PBE+U run on hexagonal Sr3BVO7 (No. 186) finished: magnetization M = 0.00 Bohr magnetons per atom
HSE06@PBE run on GeSi3 (P3) finished: calculated band gap = 0.93 eV